Calculated properties

According to DFT (r2SCAN), strontium platinum germanide (SrPt2Ge2) [P4/nmm, No. 129] has an optical absorption per unit volume of a small spherical particle in water between 400 and 700 nm of 30 μm²/μm³ and an optical absorption per unit volume of a small spherical particle in water between 700 and 1350 nm of 4.5 μm²/μm³.